{"formula": "unpassivated clean AlN(10-10) surface", "case": "reaction Ga(C2H5)3(g) → Ga(C2H5)2* + C2H5* (dissociative adsorption; Ga(C2H5)2 goes to the N atom and C2H5 to the Al atom) at two top atoms that face each other across a trough (bare Al and bare N), periodic surface cell, 1.23 nm²", "xc": "r2SCAN+rVV10", "Bader charge on the reacting Al atom in the transition state [e]": 2.47, "Bader charge on the reacting N atom in the transition state [e]": -2.31, "Bader charge on the reacting Ga atom in the transition state [e]": 1.34, "Bader charge on the reacting C atom in the transition state [e]": -0.69}